{"compound": "Fe₅B₆", "space_group": "Cmmm, #65", "method": "r2SCAN", "maximum on-site magnetic moment [Bohr magnetons]": 1.90, "magnetisation μ_0M [T]": 1.22, "absolute value of the spin polarization at E_F [%]": 44, "energetic preference for ferromagnetism over the lowest-lying alternative ordering [meV per magnetic atom]": 7}
{"compound": "SrSc₂O₂(0 0 1) surface", "space_group": "I4/mmm, #139", "method": "r²SCAN+rVV10", "γ_surf [J/m^2]": 0.8}
{"compound": "Bi4As2S3", "space_group": "C2/m", "method": "r²SCAN+rVV10", "magnetic moment [μ_B/atom]": 0.0}
{"compound": "Ag₁₆Cd₇Ge₈MoTe₈Se₂₄", "space_group": "Cm, #8", "method": "r²SCAN+rVV10", "remark": "the magnetic order is undecided", "maximum on-site magnetic moment [Bohr magnetons]": 2.35, "magnetisation μ_0M [T]": 0.00, "absolute value of the spin polarization at E_F [%]": 0.00, "energetic preference for ferromagnetism over the lowest-lying alternative ordering [meV per magnetic atom]": -4}
{"compound": "Sr₃W₂O₉", "space_group": "C2/c, #15", "system": "interstitial Mg", "method": "r2SCAN", "relaxation volume Ω_rel of an interstitial magnesium atom [Å^3]": 26.4, "change in total cell magnetisation on addition of one magnesium atom [Bohr magnetons]": 1.81}
{"compound": "GdAgGe(202̄1) surface", "space_group": "P6̄2m, #189", "method": "r2SCAN", "γ_surf [J/m^2]": 1.2}
{"compound": "Tl₄SiS₄", "space_group": "Cc, #9", "method": "HSE06", "calculated E_gap [eV]": 2.4, "observed": "Tl4SiS4 (phase not stated): band gap = 2.2 eV"}
{"compound": "Ca8Mg8SiO4(AsO4)7F8", "space_group": "C2", "system": "(110) surface", "method": "r2SCAN", "γ_surf [J/m^2]": 1.0}
{"compound": "CdAs2", "space_group": "P21/c", "system": "(010) surface", "method": "r²SCAN+rVV10", "γ_surf [J/m^2]": 0.6}
{"compound": "gamma-TiAl", "space_group": "P4/mmm", "system": "no spin", "method": "r2SCAN", "ρ [g/cc]": 3.87, "atomization energy per atom [eV atom⁻¹]": 4.58, "DOS at the Fermi level [per eV per atom]": 0.779, "observed": "TiAl (L1_0, P4/mmm): cohesive energy = 4.51 eV per atom; TiAl (γ, P4/mmm): density = 3.7 g/cm³"}
{"compound": "HgMoTe₂", "space_group": "R3m, #160", "method": "r2SCAN", "volume [Å³ per atom]": 29}
{"compound": "In₄As₃Se(1 1 0) surface", "space_group": "Pm3̄m, #221", "method": "r²SCAN+rVV10", "WF [eV]": 4.5}
{"compound": "NaNdTiO₄(0 0 1) surface", "space_group": "P4/nmm, #129", "method": "the study of adsorption in HSE06 (starting from r²SCAN's structures)", "OH adsorption energy (HSE06) [eV]": 2.40}
{"compound": "Ta5P6", "space_group": "P63/mcm", "system": "(10-13) surface", "method": "r2SCAN", "γ_surf [J/m^2]": 1.1}
{"compound": "CaCuSi₂", "space_group": "P2₁/m, #11", "method": "r2SCAN", "ρ [g/cc]": 3.76, "energy above the convex hull of competing phases [meV atom⁻¹]": 34, "atomization energy per atom [eV atom⁻¹]": 4.26, "DOS at the Fermi level [per eV per atom]": 0.18}
{"compound": "MoIr2", "space_group": "Cmcm", "system": "(010) surface", "method": "r2SCAN", "WF [eV]": 5.0}
{"compound": "BaWO3", "space_group": "Pm-3m", "method": "r²SCAN+rVV10", "calculated E_gap [eV]": 0.0}
{"compound": "GdNi₇O₁₂", "space_group": "Im3̄, #204", "system": "neutral missing O atom, μ_O at the O-rich limit", "method": "r²SCAN+U", "energy of formation [eV]": 1.5}
{"compound": "Pt5AgSi", "space_group": "P4/mmm", "method": "r2SCAN", "volume [Å³ per atom]": 16}
{"compound": "BaGeTeO₆", "space_group": "P6̄c2, #188", "method": "r2SCAN", "volume [Å³ per atom]": 15}
{"compound": "BiSc₃S₆", "space_group": "P2₁/m, #11", "system": "start: r²SCAN", "method": "G0W0@r²SCAN", "lowest direct E_g^QP (G0W0 from r2SCAN) [eV]": 2.77, "lowest direct bandgap relative to the fundamental bandgap (one-shot GW from r2SCAN) [eV]": 0.02}
{"compound": "Lu₈CrGe₃O₂₀", "space_group": "P1, #1", "method": "HSE06", "calculated minimum direct band gap [eV]": 4.09}
{"compound": "CuAlTe2", "space_group": "I-42d", "system": "Sb on Te's site", "method": "the study of a defect (r²SCAN, against HSE06's band edges)", "ΔH_f of the defect at E_F = E_VBM + E_g/2 in its most favorable growth limit [eV]": 0.41}
{"compound": "Y₁₅FeO₁₆(O₂)₈", "space_group": "Cm, #8", "method": "PBE0", "remark": "the magnetic order is undecided", "maximum on-site magnetic moment [Bohr magnetons]": 4.00, "magnetisation μ_0M [T]": 0.10}
{"compound": "HfCl (hafnium monochloride)", "space_group": "Fm3̄m, #225", "method": "r2SCAN", "magnetic moment [μ_B/atom]": 0.0}
{"compound": "CeRu₂CP", "space_group": "Cmcm, #63", "method": "r2SCAN", "compression modulus [GPa]": 189}
{"compound": "Ta₃Se₄(112̄0) surface", "space_group": "P6₃/m, #176", "method": "r2SCAN", "γ_surf [J/m^2]": 0.7}
{"compound": "Pb₇HfSn₈Te₁₆", "space_group": "C2/m, #12", "method": "r²SCAN+rVV10", "volume [Å³ per atom]": 32}
{"compound": "Ta₄Ni₃(101̄1) surface", "space_group": "P6/mmm, #191", "system": "nonmagnetic calculation", "method": "PBEsol", "γ_surf [J/m^2]": 2.8}
{"compound": "La₃AlSe₆", "space_group": "Cmc2₁, #36", "method": "HSE06", "calculated minimum direct band gap [eV]": 2.61, "calculated E_g (with SOC) [eV]": 2.59}
{"compound": "orthorhombic beryllium silicon nitride", "space_group": "Pna2₁, #33", "method": "r²SCAN+rVV10", "DOS effective mass of electrons m_de [m_0]": 0.78, "m*_DOS,h [m_0]": 2.49, "closest approach in energy of the next band to the lowest conduction band in the vicinity of the CBM [eV]": 0.22, "lightest principal electron mass [m_0]": 0.36, "m*_e along the heaviest axis [m_0]": 0.59, "energy separation between the CBM and the opposite-spin conduction band edge [eV]": 0.00}
{"compound": "Li₅Sr₃Cd₂", "space_group": "P4/mbm, #127", "method": "r²SCAN+rVV10", "ρ [g/cc]": 2.91, "energy above the convex hull of competing phases [meV atom⁻¹]": 13, "atomization energy per atom [eV atom⁻¹]": 1.78, "DOS at the Fermi level [per eV per atom]": 0.68}